Simulation summary

We ran optPBE-vdW on Pb at the In position (site 2 of 2) in intermetallic Mg12RhIn3 (P4/mmm) (site fraction 1/6) and found that its DOS within ~0.4 eV of EF is 0.430 states/eV per atom.

When intermetallic Ta3Ru (Pm-3n) is calculated with r2SCAN+SOC, the DOS within ~0.4 eV of EF is 0.595 states/eV per atom.

When strontium gold aluminum germanide (Sr2Au4Al3Ge) (P-4m2) is calculated with GGA-PBEsol, the DOS within ~0.4 eV of EF is 0.416 states/eV per atom.

When Au at the Cu position in lithium copper rhodium oxide (Li2CuRhO4) (P2/m) (site fraction 1/4) is calculated with r2SCAN-L, the DOS within ~0.4 eV of EF is 0.364 states/eV per atom, the spin polarization P close to the Fermi level is -19.38 %, the net spin magnetisation per cell is 4.117 Bohr magnetons and the largest single-site spin moment (m_max) is 0.526 Bohr magnetons.

When tantalum tungsten sulfide (TaWS4) (R3m) is calculated with rVV10, the DOS within ~0.4 eV of EF is 0.357 states/eV per atom.

We ran GGA-PBEsol on intermetallic SrAg6Zn6 (C2/m) and found that its DOS within ~0.4 eV of EF is 0.325 states/eV per atom.

We ran r²SCAN on Fe at the Ir position in intermetallic VIr3 (Pm-3m) (16.7% Fe doping) (remark: doubtful) and found that its DOS within ~0.4 eV of EF is 0.702 states/eV per atom, its spin polarization P close to the Fermi level is -17.88 %, its net spin magnetisation per cell is 2.321 Bohr magnetons and its largest single-site spin moment (m_max) is 3.035 Bohr magnetons.

We ran HSE12s on a neutral Ti interstitial in Ti9VSi6 (P312) (32-atom cell) and found that its DOS within ~0.4 eV of EF is 0.464 states/eV per atom.